Simulation summary

At the r2SCAN level, monoclinic SrCa₂Cu₂ [Cc, No. 9] shows a D(E) averaged from about 0.4 eV below to about 0.4 eV above EF of 0.632 states/eV per atom.
According to PBEsol, Sb substituting for Cd (next to 3 S and 1 Se) in Mg3Cd3S2Se4 [P3m1] (1 in 12) has a ΔE_sub of 2.46 eV.
According to PBEsol, the (11-20) surface of rhombohedral LaCrAs₂ [R-3m, No. 166] (6.0 Å thick layer) has a magnetic moment of 0.75 μ_B/atom.
According to PBEsol, a neutral Si-on-Ge antisite (SiGe) (next to 7 Ge, 2 Si, 2 Ti and 3 W) in monoclinic WTiSiGe₃ [C2, No. 5] (supercell size: 36 atoms) has a D(E) averaged from about 0.4 eV below to about 0.4 eV above EF of 0.424 states/eV per atom.
According to LDA, Sc4As2SeS [P2/m] has a D(E) averaged from about 0.4 eV below to about 0.4 eV above EF of 0.406 states/eV per atom.
At the MACE-MPA-0 (machine-learned potential) level, orthorhombic Y₃AsP₂O₁₂ [C222, No. 21] shows a highest zone-center phonon frequency of the computed cell of 1066 cm^-1.
At the r2SCAN level, a neutral Te-on-Ni antisite (TeNi) in rhombohedral NiTeO₂ [R-3m, No. 166] (32-atom host supercell, chemical potentials taken from the elemental phases) (remark: doubtful) shows a defect formation energy of 1.09 eV.
According to r²SCAN+D3(BJ)-ATM, Br at the S position (BrS) (site 2 of 3) in monoclinic PdNb₂S₆ [C2/m, No. 12] (1/18 substitution) has a ΔE_sub of 0.19 eV.
According to HSE06, the (101) surface of tetragonal TaWSi₄ [P4/mmm, No. 123] (12.0 Å thick layer) has a calculated energy gap of 0.00 eV.
According to PBEsol, Mn at the Fe position (MnFe) in cubic BaFeAl₃ [Pm-3m, No. 221] (1/7 substitution) has a D(E) averaged from about 0.4 eV below to about 0.4 eV above EF of 0.378 states/eV per atom.
At the PBEsol level, a neutral Pd-on-Zn antisite (PdZn) in tetragonal ordered Mg₀.₅Zn₀.₅Pd [I4/mmm, No. 139] (supercell size: 32 atoms) shows a D(E) averaged from about 0.4 eV below to about 0.4 eV above EF of 0.242 states/eV per atom.
At the vdW-DF-cx+U level, monoclinic ordered CsCuCdSe₁.₅S₀.₅ [Cm, No. 8] (remark: doubtful: it includes the strain energy of another functional's geometry) shows a mixing energy relative to CsCuCdSe₂ and CsCuCdS₂ in the Cmme structure of 1.765 meV/atom.
At the PBEsol level, Ta4V4Ga3Ge [P2/m] shows a polycrystalline longitudinal sound velocity of 5.505 km/s, a polycrystalline shear wave velocity of 3.095 km/s and a θD^el of 417.4 K.
According to HSE06, the (11-20) surface of Sc4RhInGa2 [R-3m] (7.1 Å film) has a D(E) averaged from about 0.2 eV below to about 0.2 eV above EF of 0.584 states/eV per atom.
According to WC, the (100) surface of CdSn2Te3 [I4/mmm] (8.8 Å film) has a CBM depth below vacuum of 4.25 eV.
At the r2SCAN level, delta-AuSn shows a D(E) averaged from about 0.4 eV below to about 0.4 eV above EF of 0.320 states/eV per atom.
At the optB88-vdW level, a neutral Pb vacancy defect (VPb) in hexagonal La₅Pb₃Se [P6₃/mcm, No. 193] (36-atom host supercell, chemical potentials taken from the elemental phases) shows a defect formation energy of 2.85 eV.
At the LDA level, a neutral Sc vacancy defect (VSc) (site 2 of 2) in rhombohedral ordered Sc₀.₄In₀.₆N [R3m, No. 160] (30-atom host supercell, chemical potentials taken from the elemental phases) (remark: doubtful: it includes the strain energy of another functional's geometry) shows a defect formation energy of 10.57 eV.
At the PBEsol+DMFT level, a neutral Mn-on-Mg antisite (MnMg) in rhombohedral Li₂MgMnF₆ [R3, No. 146] (supercell size: 40 atoms) shows a largest long-lived d-shell local moment in the paramagnetic state of 4.917 μ_B and a largest instantaneous d-shell moment m_inst of 4.925 μ_B.
According to LDA, the (110) surface of cubic CoFe [Pm-3m, No. 221] (5.9 Å thick layer) has an electron work function of 5.27 eV.
According to HSE06, the (110) surface of tetragonal Mn₄FePtNi₄ [P4mm, No. 99] (8.2 Å thick layer) (remark: doubtful: it includes the strain energy of another functional's geometry) has a γ_surf of 1.82 J/m^2.
At the r2SCAN level, the (010) surface of monoclinic Ge₂Si₂C [Cm, No. 8] (3.6 Å thick layer) shows a calculated energy gap of 0.83 eV.
According to HSE06, tetragonal La₂AsTe [P4/mmm, No. 123] (remark: doubtful: it includes the strain energy of another functional's geometry) has a formation energy from the elements of -1.81 eV/atom.
According to BLYP, tetragonal Ba₂YO₃F [P4/nmm, No. 129] has an electron band mass of 0.42 m_0.